DFT results

compound	symmetry	system	theory	true tensile stress (at 1% tensile strain) [GPa]	true tensile stress (at 2.5% tensile strain) [GPa]	true tensile stress (at 5% tensile strain) [GPa]	true tensile stress (at 7.5% tensile strain) [GPa]	true tensile stress (at 10% tensile strain) [GPa]	true tensile stress (at 12.5% tensile strain) [GPa]
silicon	Fd-3m, no. 227	periodically ordered alloy containing 1 Sn_Si per 8 Si lattice sites, charge-neutral Si7Sn cell with P-43m symmetry, under [111] uniaxial tensile stress, remaining stresses zero	RPBE	1.48	3.63	6.94	9.86	12.3	14.0